We ran HISS on a Fe dopant on a Co site in CoGaGe (#62) (substituted fraction x = 1/8) and found that its DOS within ~0.4 eV of EF is 0.353 states/eV per atom.
We ran BEEF-vdW on Ge substituting for B (next to 4 As) in B4PAs2Sb (R3m) (1 in 16) and found that its substitution energy is 2.19 eV.